Br1 Cl1 P2 Zr2, two-dimensional structure, under an in-plane biaxial strain of -2%
functional: optB88-vdW
remark: doubtful
electron work function: 4.2 eV

NbSTe, sheet
functional: PBE
remark: doubtful
electron work function: 4.9 eV